Calculated properties

With PBEsol+D3(BJ), we obtain for BiSe2 in P-1 (remark: doubtful: it includes the strain energy of another functional's geometry) a formation energy of -0.19 eV per atom.

With r²SCAN, we obtain for wolframite-type ScTaO4 (uniaxially strained by -1% along [100]) an energy relative to the unstrained cell of 0.605 meV/atom and a uniaxial stress, positive in tension of -1.647 GPa.

Calculations on Sb4Se3 in Pnma (under 0.5 GPa) with r2SCAN+D3(BJ) yield a lowest optical phonon at the zone centre (negative if imaginary) of 16.11 cm⁻¹.

With GAM, we obtain for ordered BeS0.5Te0.5 in I-42d (+3.6% (001) biaxial strain) an energy relative to the unstrained cell of 17.10 meV/atom and a mean in-plane stress, positive in tension of 3.942 GPa.

With PET-OMat-S (machine-learned potential), we obtain for Au2InSn7 in P1 a shear modulus (Hill average) of 11.47 GPa, a Young's modulus (Hill average) of 32.02 GPa, a highest zone-centre vibration of the computed cell of 129.9 cm⁻¹, an energy of mixing from AuSn4 and AuIn4 in the Ccce structure of -7.319 meV/atom, a Poisson's ratio (Hill average) of 0.396 and a longitudinal speed of sound in a polycrystal of 2.804 km/s.

With GGA-PBEsol, we obtain for Li2ZrO3 in Cmmm a lowest optical phonon at the zone centre (negative if imaginary) of 222.5 cm⁻¹.

Calculations on ZrO2 in Pca21 (+1.2% shear strain between [001] and [010]) with GGA-PBEsol yield an energy relative to the unstrained cell of 0.415 meV/atom and a shear stress of 0.987 GPa.

Calculations on TiGeO4 in I-4m2 (-1.2% (110) biaxial strain) with PBEsol+U yield a volume of 11.0 Å³ per atom.

Calculations on ordered Hf0.5Zr0.5Ni2 in F-43m with r²SCAN yield a lattice constant a of 6.890 Å, a density of 10.25 g/cm³ and a mean distance to the nearest neighbour of 2.573 Å.

With HSE, we obtain for CaVO2 in R-3m (remark: not the ground state) a lowest optical phonon at the zone centre (negative if imaginary) of 208.7 cm⁻¹.

With GGA-PBEsol, we obtain for YInCO in P63mc (remark: doubtful) a static dielectric constant of 21.1.

With MACE-MPA-0 (machine-learned potential), we obtain for MgCd2Zn3Se6 in P3m1 an elastic constant C44 of 14.53 GPa, a Poisson's ratio (Hill average) of 0.331, a longitudinal speed of sound in a polycrystal of 3.840 km/s, a transverse speed of sound in a polycrystal of 1.928 km/s and an elastic Debye temperature of 216.3 K.